First-principles data

Q: What does PBEsol ΔSCF on r2SCAN+rVV10 geometries give for a surface O atom (bonded to N of the adsorbate; 2.0 Å above the adsorbate-free surface's top heavy atom) beside reacted NF3 (split into NO (with O from the slab, with no bond to the surface) and 3 × F (on Ga)) on bare (010)-oriented β-Ga₂O₃ surface (at a coverage of 0.73/nm²) (remark: its lab check passed, but had no case like this; the surface is metastable, as it has a lower form; other products may be lower; less sure, as electrons probably drifted into a level that the hole pulls down)?
A: The binding energy Eb of the oxygen 1s level with respect to the vacuum level of the surface without adsorbates (calibrated to one measured line) is 540.90 eV and the O 1s binding energy shift relative to the substrate peak is 4.48 eV.

Task: estimate the PBEsol ΔSCF on r2SCAN+rVV10 geometries result for an O atom (in H2O; bonded to 2 H, and to Al of the surface) of reacted H2O2 (split into H2O (on Al) and O (on Al)) on adsorbate-free Al (111) facet (at a coverage of 0.91/nm²) (remark: its lab check passed, but had no case like this; other products may be lower).
Answer: O 1s binding energy (referenced to the Fermi level, calibrated to one measured line) 534.55 eV

Task: estimate the r2SCAN ΔSCF on r2SCAN+rVV10 geometries result for an O atom (in C2F3O2; bonded to C, and to Cu of the surface) of reacted CF3COOH (split into C2F3O2 (on Cu) and H (on O)) on clean (111) surface of Cu₂O (at a coverage of 0.81/nm²) (remark: its lab check passed, but had no case like this; another termination may be more stable; the surface is metastable, as it has a lower form; includes a rearrangement of the slab; other products may be lower).
Answer: binding energy Eb of the oxygen 1s level with respect to the vacuum level of the surface without adsorbates (calibrated to one measured line) 537.31 eV, O 1s binding energy shift relative to the substrate peak 1.57 eV, O 1s XPS shift due to initial-state effects, measured from the substrate's own peak -0.13 eV and screening component of the substrate-referenced oxygen 1s binding-energy shift 1.70 eV

Q: What does r2SCAN ΔSCF on r2SCAN+rVV10 geometries give for an O atom (bonded to 2 Si and Ti of the surface) of reacted Mo(CO)6 (split into C6MoO5 (on Si and Ti) and O (on Si and Ti)) on clean C54-TiSi₂(001) (at a coverage of 0.64/nm²) (remark: its lab check passed, but had no case like this; the thin slab distorts; the surface is metastable, as it has a lower form; other products may be lower)?
A: The O 1s binding energy (referenced to the Fermi level, calibrated to one measured line) is 531.48 eV.

Task: estimate the r2SCAN ΔSCF on r2SCAN+rVV10 geometries result for a surface O atom (bonded to 2 Ti, and to Si of the adsorbate; 0.2 Å above the adsorbate-free surface's top heavy atom) beside reacted SiH2I2 (split into H2ISi (on O and Ti) and I (on Ti)) on clean anatase-TiO₂(101) slab (at a coverage of 0.86/nm²) (remark: its lab check passed, but had no case like this; other products may be lower).
Answer: binding energy Eb of the oxygen 1s level with respect to the vacuum level of the surface without adsorbates (calibrated to one measured line) 536.64 eV, O 1s binding energy shift relative to the substrate peak 1.06 eV, O 1s XPS shift due to initial-state effects, measured from the substrate's own peak 0.27 eV and screening component of the substrate-referenced oxygen 1s binding-energy shift 0.79 eV

Q: What does HSE06 ΔSCF on r2SCAN+rVV10 geometries give for a surface O atom (bonded to 2 Al; 4.9 Å below the adsorbate-free surface's top heavy atom) beside reacted Mo(NtBu)2(NMe2)2 (turned into C12H31MoN4 (with H from the slab, on O)) on amorphous Al2O3 with 7.2 OH per nm² (coverage 0.45 per nm²) (remark: its lab check passed, but had no case like this; one small patch, and a learned potential made the glass; the surface is metastable, as it has a lower form; other products may be lower)?
A: The binding energy Eb of the oxygen 1s level with respect to the vacuum level of the surface without adsorbates (calibrated to one measured line) is 534.54 eV and the O 1s binding energy shift relative to the substrate peak is -1.45 eV.

Task: estimate the r2SCAN ΔSCF on r2SCAN+rVV10 geometries result for a surface O atom (bonded to 5 Mg, and to B of the adsorbate; 0.2 Å above the adsorbate-free surface's top heavy atom) beside intact adsorbed BF3 on bare MgO(100) (coverage 0.71 per nm²) (remark: its lab check passed, but had no case like this).
Answer: binding energy Eb of the oxygen 1s level with respect to the vacuum level of the surface without adsorbates (calibrated to one measured line) 535.88 eV, O 1s binding energy shift relative to the substrate peak 2.01 eV, O 1s XPS shift due to initial-state effects, measured from the substrate's own peak 1.51 eV and screening component of the substrate-referenced oxygen 1s binding-energy shift 0.50 eV

Task: estimate the r2SCAN ΔSCF on r2SCAN+rVV10 geometries result for a surface O atom (bonded to 2 Zr, and to Hf of the adsorbate; 0.2 Å below the adsorbate-free surface's top heavy atom; O-Zr 2.14 to 2.17 Å, O-adsorbate Hf 2.00 Å) beside the adsorbed product of the step O-H* + O-Hf(C5H5)(NMe2)2* → (O)2Hf(C5H5)(NMe2)* + HNMe2 (earlier: HfCp(NMe2)3 binds at O-H and loses NMe2 as HNMe2) on hydroxylated m-ZrO₂(001) at a bridging OH coverage of 7.5 nm⁻² (at a coverage of 0.93/nm²) (remark: its lab check passed, but had no case like this; the product may have lower forms).
Answer: binding energy Eb of the oxygen 1s level with respect to the vacuum level of the surface without adsorbates (calibrated to one measured line) 535.58 eV, O 1s binding energy shift relative to the substrate peak 0.56 eV, O 1s XPS shift due to initial-state effects, measured from the substrate's own peak 0.39 eV and screening component of the substrate-referenced oxygen 1s binding-energy shift 0.17 eV

Q: What does PBEsol ΔSCF on r2SCAN+rVV10 geometries give for an O atom (bonded to C; 3.7 Å above the adsorbate-free surface's top heavy atom; one of 3 alike) of intact adsorbed Mo(CO)6 on hydroxylated wurtzite ZnO(0001) surface with 5.6 OH per nm² in bridge sites (at a coverage of 0.92/nm²) (remark: its lab check passed, but had no case like this; the slab has an unscreened polarization field; the slab's own field lowers the top's lines by roughly 0.2 eV against the substrate's; a bond of the surface opens)?
A: The binding energy Eb of the oxygen 1s level with respect to the vacuum level of the surface without adsorbates (calibrated to one measured line) is 536.28 eV and the O 1s binding energy shift relative to the substrate peak is 2.75 eV.

Task: estimate the r2SCAN ΔSCF on r2SCAN+rVV10 geometries result for an O atom (bonded to C and Si; one of 2 alike) of intact adsorbed Si(OEt)4 on fluorinated (1̄11) face of monoclinic-phase HfO₂ carrying 18.3 fluorine atoms per square nanometer (at a coverage of 0.76/nm²) (remark: its lab check passed, but had no case like this; the surface is metastable, as it has a lower form; a bond of the surface opens).
Answer: binding energy Eb of the oxygen 1s level with respect to the vacuum level of the surface without adsorbates (calibrated to one measured line) 539.18 eV, O 1s binding energy shift relative to the substrate peak 1.34 eV, O 1s XPS shift due to initial-state effects, measured from the substrate's own peak -0.14 eV and screening component of the substrate-referenced oxygen 1s binding-energy shift 1.48 eV

Task: estimate the r2SCAN ΔSCF on r2SCAN+rVV10 geometries result for a surface O atom (bonded to Ir, and to Si of the adsorbate; 0.8 Å above the adsorbate-free surface's top heavy atom) beside reacted SiMe2Cl2 (split into C2H6ClSi (on Ir and O) and Cl (on Ir)) on Ir(111)-(2×2)-O (θ = 1/4, fcc sites) (at a coverage of 0.98/nm²) (remark: its lab check passed, but had no case like this; other products may be lower).
Answer: O 1s binding energy (referenced to the Fermi level, calibrated to one measured line) 529.51 eV

Q: What does HSE06 ΔSCF on r2SCAN+rVV10 geometries give for a surface O atom (bonded to H and Si, and to In of the adsorbate; 0.1 Å above the adsorbate-free surface's top heavy atom) beside the adsorbed product of the step O-InMe2* → O-In(CH2)* + CH4 (earlier: InMe3 binds at O-H and loses Me as CH4) on α-cristobalite SiO2(101) with 4.9 single silanols per nm² (coverage 0.61 per nm²) (remark: its lab check passed, but had no case like this; the product may have lower forms)?
A: The binding energy Eb of the oxygen 1s level with respect to the vacuum level of the surface without adsorbates (calibrated to one measured line) is 539.12 eV and the O 1s binding energy shift relative to the substrate peak is 1.17 eV.

Q: What does HSE06 ΔSCF on r2SCAN+rVV10 geometries give for a surface O atom (bonded to 2 Y, and to Si of the adsorbate; 0.2 Å above the adsorbate-free surface's top heavy atom) beside the adsorbed product of the step O-H* + SiH3(NiPr2) → O-SiH3* + HNiPr2 on hydroxylated bixbyite Y2O3(111), with 3.1 bridging OH per nm² (coverage 0.52 per nm²) (remark: its lab check passed, but had no case like this; the product may have lower forms)?
A: The binding energy Eb of the oxygen 1s level with respect to the vacuum level of the surface without adsorbates (calibrated to one measured line) is 534.81 eV and the O 1s binding energy shift relative to the substrate peak is 2.00 eV.

Q: What does PBEsol ΔSCF on r2SCAN+rVV10 geometries give for an O atom (bonded to Mo, and to Si of the surface) of intact adsorbed MoO2Cl2 on uncovered (100) face of Si₀.₅Ge₀.₅, reconstructed into asymmetric dimers with primitive (2×2) periodicity (at a coverage of 0.82/nm²) (remark: its lab check passed, but had no case like this; one random arrangement of the alloy; at best metastable, as a reacted form is lower; less sure, as electrons probably drifted into a level that the hole pulls down)?
A: The binding energy Eb of the oxygen 1s level with respect to the vacuum level of the surface without adsorbates (calibrated to one measured line) is 536.05 eV.

Q: What does r2SCAN ΔSCF on r2SCAN+rVV10 geometries give for an O atom (bonded to As and Ga of the surface) of adsorbed atomic O on clean (110) surface of In₀.₅Ga₀.₅As (at a coverage of 0.69/nm²) (remark: its lab check passed, but had no case like this; the alloy is an ordered stand-in; a bond of the surface opens)?
A: The binding energy Eb of the oxygen 1s level with respect to the vacuum level of the surface without adsorbates (calibrated to one measured line) is 534.75 eV.

Task: estimate the r2SCAN ΔSCF on r2SCAN+rVV10 geometries result for an O atom (in C4H13N2OTi; bonded to H and Ti; donating an H bond to O) of the adsorbed product of the step O-Ti(NMe2)3* + H2O → O-Ti(NMe2)2(OH)* + HNMe2 (earlier: Ti(NMe2)4 binds at O-H and loses NMe2 as HNMe2) on amorphous Ta₂O₅ surface at a coverage of 4.7 OH per nm² (at a coverage of 0.79/nm²) (remark: its lab check passed, but had no case like this; one small patch, and a learned potential made the glass; the surface is metastable, as it has a lower form; the product may have lower forms).
Answer: binding energy Eb of the oxygen 1s level with respect to the vacuum level of the surface without adsorbates (calibrated to one measured line) 535.69 eV, O 1s binding energy shift relative to the substrate peak 0.46 eV, O 1s XPS shift due to initial-state effects, measured from the substrate's own peak -0.21 eV and screening component of the substrate-referenced oxygen 1s binding-energy shift 0.67 eV

Task: estimate the PBEsol ΔSCF on r2SCAN geometries result for an O atom (bonded to 1 Al at 1.93 Å, 2 Hf at 2.10 to 2.16 Å and 1 Mo at 2.33 Å; bonded to the added Al; 1.6 Å into the monoclinic HfO2(010) from the electrode's outer plane) at Al on Mo's site (in the electrode's outer plane) in a stack of m-HfO₂(010) between Mo(110) electrodes (remark: atoms' shifts narrowly missed their lab check; one small model of the interface; the oxide's binding energies are probably too high).
Answer: O 1s BE (vs. EF, calibrated to one measured line) 531.12 eV

Task: estimate the RPBE ΔSCF on r2SCAN+rVV10 geometries result for a surface O atom (bonded to 3 Mo, and to Si of the adsorbate; 0.2 Å above the adsorbate-free surface's top heavy atom) beside the adsorbed product of the step SiH3(NiPr2) → SiH3* + NiPr2* on Mo(110)-(2×1) with 0.5 ML of O in threefold hollow sites (at a coverage of 0.89/nm²) (remark: its lab check passed, but had no case like this; the product may have lower forms).
Answer: O 1s binding energy (referenced to the Fermi level, calibrated to one measured line) 531.69 eV

Q: What does RPBE ΔSCF on r2SCAN+rVV10 geometries give for an O atom (bonded to C and Hf) of intact adsorbed Hf(OiPr)4 on bare Ru(0001) (coverage 0.63 per nm²) (remark: its lab check passed, but had no case like this)?
A: The O 1s binding energy (referenced to the Fermi level, calibrated to one measured line) is 530.90 eV.

Q: What does r2SCAN ΔSCF on r2SCAN+rVV10 geometries give for a surface O atom (bonded to H and In, and to Hf of the adsorbate; 0.2 Å above the adsorbate-free surface's top heavy atom) beside the adsorbed product of the step O-HfCl3* + H2O → O-HfCl2(OH)* + HCl (earlier: HfCl4 binds at O-H and loses Cl as HCl) on amorphous InGaZnO4 with 6.9 OH per nm² (coverage 0.86 per nm²) (remark: its lab check passed, but had no case like this; one small patch, and a learned potential made the glass; the surface is metastable, as it has a lower form; the product may have lower forms)?
A: The binding energy Eb of the oxygen 1s level with respect to the vacuum level of the surface without adsorbates (calibrated to one measured line) is 536.49 eV, the O 1s binding energy shift relative to the substrate peak is 1.95 eV, the O 1s XPS shift due to initial-state effects, measured from the substrate's own peak is 0.67 eV and the screening component of the substrate-referenced oxygen 1s binding-energy shift is 1.28 eV.

Task: estimate the PBEsol ΔSCF on r2SCAN+rVV10 geometries result for a surface O atom (bonded to H and In, and to Hf of the adsorbate; 0.5 Å above the adsorbate-free surface's top heavy atom) beside reacted Hf(NEtMe)4 (turned into C12H33HfN4 (with H from the slab, on O)) on hydroxyl-terminated bixbyite In₂O₃(111) with 3.4 bridging OH groups per square nanometer (at a coverage of 0.56/nm²) (remark: its lab check passed, but had no case like this; other products may be lower).
Answer: binding energy Eb of the oxygen 1s level with respect to the vacuum level of the surface without adsorbates (calibrated to one measured line) 535.83 eV and O 1s binding energy shift relative to the substrate peak 1.78 eV

Task: estimate the r2SCAN ΔSCF on r2SCAN+rVV10 geometries result for a surface O atom (bonded to H and Sn, and to Ga of the adsorbate; donating an H bond to O; 0.1 Å above the adsorbate-free surface's top heavy atom) beside the adsorbed product of the step O-H* + GaEt3 → O-GaEt2* + C2H6 on hydroxylated rutile SnO₂(110) with terminal OH groups at 4.7 per nm² and bridging OH groups at 4.7 per nm² (at a coverage of 0.78/nm²) (remark: its lab check passed, but had no case like this; the product may have lower forms).
Answer: binding energy Eb of the oxygen 1s level with respect to the vacuum level of the surface without adsorbates (calibrated to one measured line) 537.18 eV, O 1s binding energy shift relative to the substrate peak 1.18 eV, O 1s XPS shift due to initial-state effects, measured from the substrate's own peak 0.26 eV and screening component of the substrate-referenced oxygen 1s binding-energy shift 0.92 eV

Q: What does PBEsol ΔSCF on r2SCAN+rVV10 geometries give for an O atom (in C6O5W; bonded to C, and to Al of the surface; O-C 1.28 Å, O-surface Al 1.90 Å) of reacted W(CO)6 (split into C6O5W (on Al and N) and O (on Al)) on clean (101̄0) surface of AlN (at a coverage of 1.08/nm²) (remark: its lab check passed, but had no case like this; other products may be lower)?
A: The binding energy Eb of the oxygen 1s level with respect to the vacuum level of the surface without adsorbates (calibrated to one measured line) is 536.97 eV.

Task: estimate the RPBE ΔSCF on r2SCAN+rVV10 geometries result for an O atom (in CO; bonded to C; one of 2 alike) of the adsorbed product of the step Co(C5H5)(CO)* → Co(C5H5)* + CO* (earlier: CoCp(CO)2 dissociates at its bond to CO) on bare Rh(111) (coverage 1.01 per nm²) (remark: its lab check passed, but had no case like this; may be in another magnetic state; the product may have lower forms).
Answer: O 1s binding energy (referenced to the Fermi level, calibrated to one measured line) 530.42 eV